Calculations on the band of the Si-O stretch of OH bonded to Si (the lower in wavenumber of 2 such; one mode per cell) at the reacting site before the step O-H* + O-Hf(C5H5)(NMe2)2* → (O)2Hf(C5H5)(NMe2)* + HNMe2 (earlier: HfCp(NMe2)3 binds at O-H and loses NMe2 as HNMe2) on a-SiO2 (4.1 OH/nm²) (1.5 nm² surface cell) with DFT (PBEsol) (remark: not checked against measurements; one small patch, and a learned potential made the glass; rough, from few k-points) yield a per-cell infrared absorption intensity summed over x and y in the surface plane of 260 km/mol.